Task: estimate the r²SCAN result for In₅Mg₄Pd₂ [No. 10].
Answer: elastic constant (C11) 99.5 GPa, elastic constant (C12) 40.6 GPa, elastic constant (C13) 42.7 GPa, elastic constant (C22) 84.7 GPa, elastic constant (C23) 35.3 GPa and elastic constant (C33) 104 GPa

Task: estimate the r²SCAN result for Ba₂InPd₂ [No. 15].
Answer: elastic constant (C46) 3.9 GPa

Q: What does r²SCAN+rVV10 give for BaMgSb₂Sn [No. 36]?
A: The elastic constant (C11) is 72.7 GPa, the elastic constant (C12) is 34.1 GPa, the elastic constant (C13) is 25.5 GPa, the elastic constant (C22) is 65.1 GPa, the elastic constant (C23) is 14.0 GPa and the elastic constant (C33) is 40.3 GPa.

Q: What does r²SCAN give for In₆Sc₅Y [No. 71]?
A: The elastic constant (C44) is 57.8 GPa, the elastic constant (C55) is 16.0 GPa and the elastic constant (C66) is 58.6 GPa.

Task: estimate the r²SCAN result for BLa₂Rh₆ [No. 225].
Answer: elastic constant (C11) 236 GPa, elastic constant (C12) 127 GPa and elastic constant (C44) 65.1 GPa

Task: estimate the r²SCAN result for GaInPd₆ [No. 123].
Answer: elastic constant (C11) 185 GPa, elastic constant (C12) 158 GPa, elastic constant (C13) 159 GPa, elastic constant (C33) 186 GPa, elastic constant (C44) 69.8 GPa and elastic constant (C66) 67.8 GPa

Q: What does r²SCAN give for AuLaY [No. 38]?
A: The elastic constant (C44) is 11.0 GPa, the elastic constant (C55) is 24.4 GPa and the elastic constant (C66) is 25.0 GPa.

Q: What does r²SCAN give for Ir₄PdSc₅ [No. 123]?
A: The elastic constant (C11) is 279 GPa, the elastic constant (C12) is 89.1 GPa, the elastic constant (C13) is 125 GPa, the elastic constant (C33) is 232 GPa, the elastic constant (C44) is 75.8 GPa and the elastic constant (C66) is 69.7 GPa.

Q: What does r²SCAN give for Ga₃Hf₅ [No. 193]?
A: The elastic constant (C11) is 249 GPa, the elastic constant (C12) is 96.0 GPa, the elastic constant (C13) is 58.0 GPa, the elastic constant (C33) is 236 GPa and the elastic constant (C44) is 78.1 GPa.

Q: What does r²SCAN give for Pt₃RhSi₄ [No. 6]?
A: The elastic constant (C46) is -4.1 GPa.

Q: What does r²SCAN+U give for Fe₂P₂O₇·2H₂O [No. 14]?
A: The elastic constant (C46) is -8.7 GPa.

Q: What does r²SCAN+rVV10 give for AlO₃Sb [No. 148]?
A: The elastic constant (C11) is 233 GPa, the elastic constant (C12) is 61.9 GPa, the elastic constant (C13) is 11.8 GPa, the elastic constant (C33) is 25.6 GPa, the elastic constant (C44) is 13.6 GPa and the elastic constant (C14) is 2.9 GPa.

Task: estimate the r²SCAN+rVV10 result for C₁₂H₈Ag₂N₄ [No. 15].
Answer: elastic constant (C11) 62.7 GPa, elastic constant (C12) 62.0 GPa, elastic constant (C13) 33.7 GPa, elastic constant (C22) 130 GPa, elastic constant (C23) 28.1 GPa and elastic constant (C33) 34.5 GPa

Q: What does r²SCAN give for AgBa₂F₈ [No. 71]?
A: The elastic constant (C44) is 34.0 GPa, the elastic constant (C55) is 22.0 GPa and the elastic constant (C66) is 19.1 GPa.

Q: What does r²SCAN+rVV10 give for BiCl₆Cs₂Na [No. 225]?
A: The elastic constant (C11) is 50.2 GPa, the elastic constant (C12) is 10.3 GPa and the elastic constant (C44) is 9.6 GPa.

Q: What does r²SCAN give for Ba₃Ga₂ [No. 15]?
A: The elastic constant (C11) is 36.2 GPa, the elastic constant (C12) is 12.1 GPa, the elastic constant (C13) is 16.2 GPa, the elastic constant (C22) is 35.5 GPa, the elastic constant (C23) is 18.2 GPa and the elastic constant (C33) is 34.4 GPa.

Q: What does r²SCAN give for La₃Mg₄Sr [No. 47]?
A: The elastic constant (C44) is 9.6 GPa, the elastic constant (C55) is 32.2 GPa and the elastic constant (C66) is 32.7 GPa.

Task: estimate the r²SCAN result for Bi₂BrO₄Tb [No. 123].
Answer: elastic constant (C11) 174 GPa, elastic constant (C12) 91.7 GPa, elastic constant (C13) 32.6 GPa, elastic constant (C33) 83.6 GPa, elastic constant (C44) 26.5 GPa and elastic constant (C66) 87.2 GPa

Task: estimate the r²SCAN result for Ba(PF6)F [P-1].
Answer: elastic constant (C44) 16.9 GPa, elastic constant (C55) 13.4 GPa, elastic constant (C66) 11.3 GPa, elastic constant (C14) 0.1 GPa, elastic constant (C15) -2.5 GPa and elastic constant (C16) -2.6 GPa

Q: What does r²SCAN give for Al₃FeSc₄ [No. 123]?
A: The elastic constant (C11) is 105 GPa, the elastic constant (C12) is 74.5 GPa, the elastic constant (C13) is 70.7 GPa, the elastic constant (C33) is 94.1 GPa, the elastic constant (C44) is 59.8 GPa and the elastic constant (C66) is 86.7 GPa.

Q: What does r²SCAN give for Cu₂FePd₈ [No. 12]?
A: The elastic constant (C44) is 85.3 GPa, the elastic constant (C55) is 37.3 GPa, the elastic constant (C66) is 86.7 GPa, the elastic constant (C15) is -24.3 GPa, the elastic constant (C25) is 5.1 GPa and the elastic constant (C35) is 18.3 GPa.

Task: estimate the r²SCAN+rVV10 result for CTe₃Y₄ [No. 65].
Answer: elastic constant (C44) 41.4 GPa, elastic constant (C55) 71.3 GPa and elastic constant (C66) 38.4 GPa

Q: What does r²SCAN give for YSc2B6 [P6/mmm]?
A: The elastic constant (C11) is 450 GPa, the elastic constant (C12) is 47.0 GPa, the elastic constant (C13) is 72.8 GPa, the elastic constant (C33) is 374 GPa and the elastic constant (C44) is 175 GPa.

Q: What does r²SCAN give for AuLaZn [No. 187]?
A: The elastic constant (C11) is 122 GPa, the elastic constant (C12) is 87.4 GPa, the elastic constant (C13) is 54.9 GPa, the elastic constant (C33) is 65.3 GPa and the elastic constant (C44) is 15.0 GPa.